Simulation summary

Compound, Symmetry, Case, Functional, Remark, Result
polar orthorhombic (Pca21) HfO2 with Mg on 3.12% of the cation sites and compensating vacancies on 1.56% of the O sites, -, "clamped to the polar phase's (001) plane at +2% biaxial strain, in its own lowest orientation, one quasi-random Hf31MgO63 cell", DFT-LDA, not checked against measurements, energy relative to the polar Pca21 film -14.3 meV per formula unit
SiH3 adsorbed on Si-terminated tetragonal MoSi2(112) precovered with 6.5 Br per nm², -, 1.24 nm² cell, r2SCAN+rVV10//rev-vdW-DF2, "the same calculation in rev-vdW-DF2 missed its lab check on clean surfaces; the surface itself rearranges; the layer rearranges into a higher form than its reference, and a lower one may exist; the layer has a lower arrangement that the search missed", formation energy (against SiH4(g) and H2(g)) -0.11 eV; change in adsorption energy from the clean surface (positive if weaker) 0.75 eV
non-crystalline Al₂SiO₅, -, "reaction Si-O + HCl → Si-Cl + H-O of one molecule with one Si-O bond, at one 1.57 Å bond of the attacked SiO4 unit, selected for low transition-state energy, the leaving O bridging 1 Si and 1 Al at an angle of 134°", r2SCAN+rVV10, a learned potential made the glass; the attacked bond doesn't fully break; includes a lasting rearrangement of the glass, zero-point correction to the transition-state energy (relative to the free gas and the empty glass) 0.11 eV
clean (0001) surface of cobalt, -, "C atom (bonded to O and 2 C, and to Co of the surface) of intact adsorbed acetone, adsorption density 1.19 nm⁻²", RPBE ΔSCF on r2SCAN+rVV10 geometries, -, "core-level C 1s binding energy (from the Fermi level, calibrated to one measured line) 285.05 eV"
baddeleyite (zirconium oxide), -, "defect pair of Ta substituting for Zr and a H interstitial defect, charge -1, C1 symmetry, local vibrational mode: the highest of 3, mainly a stretch of Ta-H", r2SCAN meta-GGA, -, isotope shift of the harmonic wavenumber (D in place of the defect's H) -499.8 cm-1; harmonic H/D wavenumber ratio (D in place of the defect's H) 1.406
Si2N2O, Cmc21, "F on O's site next to O on N's site, charge +1, spin 1/2, about C1 symmetry, nucleus: Si with 2 N at 1.71 Å and 1 O at 1.86 Å, with the most spin", DD-PBE0 on HSE06 geometries, this charge is never the stable one; the isotropic part lacks core polarization, isotropic ²⁹Si hyperfine coupling a -1396 MHz; axial ²⁹Si hyperfine coupling b (A∥ = a + 2b) -59.1 MHz
(101) surface of α-cristobalite SiO₂ with 4.9 Q³ silanols per nm², -, "reaction O-GaEt2* + OH → O-GaEt(CH2CH2)* + H2O (hydrogen abstraction by a radical; following O-H* + GaEt3 → O-GaEt2* + C2H6; the grafted Ga is bonded to one O and one OH of the surface), periodic cell with a 1.63 nm² cross section", RPBE//r2SCAN+rVV10, not checked against measurements, "reaction energy (from the separated reactants to the separated products) -1.09 eV; reaction energy (from the separated reactants to the adsorbed products, before desorption) -1.40 eV; desorption energy of the gaseous product 0.31 eV"
a-In–Ga–Zn–O with cation ratio In:Ga:Zn = 1:2:1, -, "O atom (bonded to 2 In and 1 Ga at 1.80 to 2.25 Å), undefected host, quenched structure no. 7", r2SCAN with semicore states, such values missed their lab check; a learned potential made the glass, quadrupole coupling C_Q of ¹⁷O 6.17 MHz
bare monoclinic HfO₂(1̄11), -, "reaction GaEt3 → GaEt2* + Et* (dissociative adsorption), 1.31 nm² slab cell", r2SCAN+rVV10, -, Ga-O distance at the transition state (a bond that the reaction forms) 1.96 Å; C-Hf distance at the transition state (a bond that the reaction forms) 2.40 Å; Ga-C distance at the transition state (a bond that the reaction breaks) 2.32 Å; lower bound on the transition state's imaginary frequency 236 cm-1
a-In–Ga–Zn–O with cation ratio In:Ga:Zn = 4:1:1, -, "O atom (bonded to 2 In and 1 Ga; 2.73 Å from the defect) at an O vacancy (charge +2; the missing O was bonded to 4 In; nearest metals In at 2.0 Å, In at 2.3 Å, In at 2.5 Å, In at 2.6 Å and In at 3.1 Å)", r2SCAN meta-GGA, such values missed their lab check; a learned potential made the glass; includes a lasting rearrangement of the glass, quadrupole coupling C_Q of ¹⁷O 2.95 MHz; field-gradient asymmetry η 0.41
"amorphous silicon nitride with excess silicon and 13 at.% incorporated H (SiN:H, simulated as Si₅₂N₅₆H₁₆)", -, "reaction Si-Si + HCl → Si-Cl + H-Si of one molecule with one Si-Si bond, search over bonds of this kind, lowest result", r2SCAN+rVV10, "barely checked against measurements; the glass is a bond-switching model; probably about 0.2 eV too low, to judge by coupled cluster on molecules; the molecule may have easier ways to react; the attacked bond doesn't fully break; a higher saddle may lie on the way", transition-state energy (relative to the free gas and the empty glass) 0.78 eV
H diffusion along the coincidence interface of Mo(110) with Ti-terminated TiN(111), -, "matched at 14:13 surface cells, rotated by 0.8°, TiN strained by 0.2% and -2.7%", GGA-PBEsol, the same calculation in r2SCAN missed its lab check; an idealized interface, migration barrier of the interstitial H (along [-111]) 0.66 eV; migration barrier of the interstitial H (along [1-12]) 0.66 eV
adsorbed Al(Me-amd)(C₂H₅)₂ on the aluminum-terminated (100) face of RuAl, -, "Me-amd: N,N'-dimethylacetamidinate", r2SCAN+rVV10//rev-vdW-DF2, the same calculation in rev-vdW-DF2 missed its lab check on binding energies, harmonic free energy of adsorption at 10 Pa (300 °C) 0.02 eV; harmonic free energy of adsorption at 10 Pa (400 °C) 0.37 eV
"bond-breaking step CH₃CH₂I* → CH₃CHI* + H* on iodine-precovered rhodium (111), 5.0 I nm⁻²", -, simulation cell of 1.01 nm² in the surface plane, optB88-vdW//rev-vdW-DF2, the same calculation in rev-vdW-DF2 missed its lab check on clean surfaces' barriers, activation barrier from the adsorbed reactant 1.10 eV; reverse activation barrier from the separately adsorbed products 0.75 eV; energy of the transition state relative to the gas-phase reactant 0.48 eV
extra Sn atom in porous organosilicate dielectric (SiCOH) with 2 CH3 : 3 Si, -, "q = +1, EF = Eg/2 above the VBM, average of the lowest-energy sites of all cells", r2SCAN+rVV10 on r2SCAN geometries, not checked against measurements; the glass is a bond-switching model, solution energy (against bulk Sn) 2.37 eV; solution energy (against a free Sn atom) -1.02 eV
(0001) face of β-Si₃N₄ bearing 6.0 NH₂ and 6.0 NH per 100 Å², -, "reaction N-SiH2(NHtBu)* + NH2 → N-SiH(NHtBu)* + NH3 (hydrogen abstraction by a radical; following N-H* + SiH2(NHtBu)2 → N-SiH2(NHtBu)* + tBuNH2; the grafted Si is bonded to one NH of the surface), periodic cell with a 1.50 nm² cross section", rev-vdW-DF2//r2SCAN+rVV10, not checked against measurements; no other adsorption site was searched, adsorption energy before reaction (negative if bound) -0.30 eV
HfF4(100) with one added HfF4 unit, -, "reaction Hf(HCOO)2* + F* + HCOOH(g) → Hf(HCOO)3* + HF(g) at the added Hf atom (originally bonded to 6 F), 1.52 nm² cell", RPBE//r2SCAN+rVV10, not checked against measurements, reaction energy of the ligand's uptake -0.06 eV
gaseous Hf(iPr)(NMe2)3, -, name: tris(dimethylamido)(isopropyl)hafnium, r2SCAN-D4//ωB97X-D3(BJ), not checked against measurements, vertical ionization energy 6.85 eV; adiabatic ionization energy 6.61 eV
Ga-Zn-O in the amorphous phase (Ga:Zn at. ratio 1:1), -, "O atom (bonded to 1 Ga and 2 Zn; 3.70 Å from the defect) at an O vacancy holding one H (charge -1; as H on metal; the missing O was bonded to 2 Ga and 1 Zn; nearest metals Ga at 1.4 Å, Ga at 2.0 Å, Zn at 2.0 Å, Ga at 3.3 Å and Ga at 3.5 Å)", r2SCAN meta-GGA, such values missed their lab check; a learned potential made the glass; metals trap two of the electrons; includes a lasting rearrangement of the glass, quadrupole coupling C_Q of ¹⁷O 4.11 MHz; field-gradient asymmetry η 0.70
a-In–Ga–Zn–O with cation ratio In:Ga:Zn = 3:1:1, -, "O atom (neighbours Ga at 1.91 Å (which has 4 O), In at 2.08 Å (4 O), In at 2.22 Å (5 O), In at 2.38 Å (6 O); 2.84 Å from the defect) at an O vacancy holding one H (charge +1; as H on metal; the missing O was bonded to 4 In; nearest metals In at 2.1 Å, In at 2.2 Å, In at 2.6 Å, In at 2.6 Å and In at 3.7 Å)", LAK ΔSCF on r2SCAN geometries, "not checked against measurements; a learned potential made the glass; without the cell's charged background, about 0.2 eV higher per unit of positive charge", core-level O 1s binding-energy shift (relative to its element's mean in the defect-free film) 0.86 eV
"MFM capacitor at V = 0 (film: Pca21 ZrO₂ (111), both electrodes: Ru (0001))", -, "6 cation planes thick, hcp Ru strained to fit the film, abrupt single-domain model, polarization counted from cubic fluorite, with 1/2 O removed and 1/2 F added for each outermost cation at its top interface, polarized toward the top interface", PBEsol with a finer k-mesh on r2SCAN+rVV10 geometries, not checked against measurements; includes any change in the interface's reconstruction, "energy change from the stoichiometric interface (relative to O2 and F2 at 0 K, uncorrected) -0.17 eV per O replaced"
bcc Mo Σ7(321)[1̄11] symmetric tilt GB with Sc solute, -, "on Mo sites, solute coverage 5.38 atoms/nm²", r2SCAN meta-GGA, the solute changed the boundary's structure, "shortest Sc-Sc distance 2.73 Å; shortest Sc-Mo distance 2.80 Å; Bader charge of the Sc solute 1.31 e; expansion normal to the boundary, relative to the clean one 0.13 Å"
tetragonal MgZnSe₂, P4̄m2, "O substituting for Se, chemically ordered alloy, growth conditions giving the lowest formation energy, Δμ(O) = -3.18 eV, Δμ(Se) = -0.07 eV with respect to elemental O and Se", r2SCAN+rVV10 with HSE06 band edges, not checked against measurements, formation energy with Fermi level at valence band top (charge +2) 2.56 eV; formation energy with Fermi level at valence band top (charge 0) 1.90 eV; formation energy with Fermi level at valence band top (charge -1) 5.17 eV; formation energy with Fermi level at valence band top (charge -2) 8.40 eV; formation energy with Fermi level in mid gap 1.90 eV
"aqueous cleavage of the In-O bond of In(OH)2(H2O)-OZn(OH)(H2O)2 (a cluster model of an oxide of In, Ga, Zn or Sn, such as IGZO or ITO) by H2O2 (keeping its O-O bond)", -, "3 additional explicit water molecules, 1 M etchant, pathway in which the metal first binds the incoming group", ωB97M-V/SMD//B3LYP-D4, "this method missed its lab check; includes the metal's uptake of water; the metal may hold too few waters; forms with a further bridge, which can be much lower, were left out", electronic energy of the product complex relative to the separated reactants -69.0 kJ/mol
polar Pca2_1 ZrO₂(001) slab between the Ti faces of two TiN(111) electrodes shorted together, -, "8 cation planes thick, rock-salt TiN strained to fit the film, abrupt single-domain model, polarization counted from cubic fluorite, with 1 O removed for each outermost cation at its top interface, polarized away from the top interface", TASK on r2SCAN+rVV10 geometries, "not checked against measurements; a band edge is near the Fermi level in r2SCAN+rVV10, so carriers may spill into the film; electrons in the film probably pin an interface's barrier; a band edge is near the Fermi level in r2SCAN+rVV10, so carriers may spill into the film in the reference capacitor; electrons in the film probably pin an interface's barrier in the reference capacitor", shift of the top interface's electron barrier from the stoichiometric interface's 0.37 eV
gaseous AsO(OH)2, -, name: dihydroxooxoarsenic, binary-encounter-Bethe (BEB) theory on G0W0 levels//ωB97X-D3(BJ), not checked against measurements, total electron-impact ionization cross section at 100 eV 8.72 Å²; total electron-impact ionization cross section at 200 eV 7.35 Å²; total electron-impact ionization cross section at 500 eV 4.52 Å²; total electron-impact ionization cross section at 1000 eV 2.79 Å²
a-In–Ga–Zn–O with cation ratio In:Ga:Zn = 5:1:6, -, "O atom (bonded to 1 In and 3 Zn; 3.01 Å from the defect) at interstitial H (charge -1; as H on metal; nearest metals Zn at 1.7 Å, In at 1.9 Å, Zn at 2.2 Å, Zn at 3.3 Å and Zn at 3.3 Å)", LAK on r2SCAN geometries, such values missed their lab check; a learned potential made the glass; usually not the lowest form at this charge, quadrupole coupling C_Q of ¹⁷O -1.16 MHz
zinc-blende InP, F-43m, "Sn on In's site next to interstitial H, charge 0, C3v symmetry, atom: the defect's H, with 1 P as neighbours", r2SCAN meta-GGA, -, "single-atom (Einstein) wavenumber (stiffest axis, with all other atoms held) 2187 cm-1; single-atom (Einstein) wavenumber (middle axis, with all other atoms held) 764 cm-1; single-atom (Einstein) wavenumber (softest axis, with all other atoms held) 764 cm-1"
bare ZrN(100), -, "ordered monolayer of the carboxylic acid C19H38O2 (R-COOH → RCOO* + ½ H2, R = octadecyl)", rev-vdW-DF2, "not checked against measurements; a small difference, which magnifies errors", "reaction energy per added molecule (on going from 3.18 to 3.82 per nm², negative if favourable) -5.0 eV; reaction energy per added molecule (on going from 3.82 to 4.77 per nm², negative if favourable) -4.0 eV"
theta-aluminium oxide, -, "defect pair of Si substituting for Al and an O monovacancy, charge state -1, 3-fold coordinated O site, C1 symmetry", r2SCAN meta-GGA, -, mean distance from Si to 2 O neighbours (for the defect's Si) 1.741 Å; net spin moment 0 μB
sixth transition state in the aqueous cleavage of the Si-N bond of Si(NH2)3-NHSi(OH)3 (a cluster model of silicon nitride) by HF with H3O⁺, -, "3 further explicit waters, etchant at 1 mol/L, its parts already together, associative path; at this point: H transfer", ωB97M-V/SMD//B3LYP-D4, -, Si-N Wiberg bond order (bond to the leaving group) 0.46; intrinsic atomic orbital charge on the central Si 1.78 e; intrinsic atomic orbital charge on the leaving N -0.95 e
"Si(100)-(2×1), with one H on each dimer atom", -, "etch step I2(g) → I (held as an anion, near the surface but with no covalent bond to it) + I (on a further Si), with the surface's Si-Si parted, and Si-H formed (the first reaction of I2 near the Si-Si back bond of (*Si)SiI3; once the site has reacted with 2 HI), 1.18 nm² cell", r2SCAN+rVV10, -, "change in the cell's outward dipole (with the products adsorbed, from the surface before the step) -0.29 e Å"